Computed values

PBEsol predicts that rhombohedral Co3RhY2 (No. 166) (remark: not the ground state) has a ΔHf of -0.34 eV atom⁻¹.

vdW-DF2 predicts that cubic ordered TiMn4Al0.25Ga0.75 (No. 215) (remark: doubtful: it includes the strain energy of another functional's geometry) has a ΔHf of -0.12 eV atom⁻¹.

PBEsol predicts that monoclinic AgRhTe4 (No. 10) has a Debye temperature ΘD from the average sound velocity of 204.0 K.

PET-OMAD-S (machine-learned potential) predicts that InGa2Al2Sb5 (Cm) has a Debye temperature ΘD from the average sound velocity of 236.7 K.

SevenNet-0 (machine-learned potential) predicts that trigonal BaCoO8V2 (No. 147) (remark: doubtful: it relaxed to a cell whose proportions differ from the given one's by over 8%) has a lowest zone-center optical phonon frequency (negative if imaginary) of 58.91 cm⁻¹.

HSEsol predicts that a (100)-oriented film of Al2AuLaPt (about 9 Å thick (on the ordered crystal's own axes), with Cd for the outermost Al) has a workfunction of 3.90 eV.

r²SCAN predicts that InTe (Fm-3m) has a lattice constant a of 6.231 Å. In the lab, it shows a = 6.154 Å (NaCl type, metastable, retained from high pressure, X-ray powder diffraction).

PBEsol gives a neutral Ti-on-Al antisite (next to 4 Al, 4 Nb and 4 Ti) in Ti2NbRuAl4 (Pmmm) (32-atom cell) an average DOS within approximately ±0.4 eV of the Fermi level of 0.675 states/eV per atom.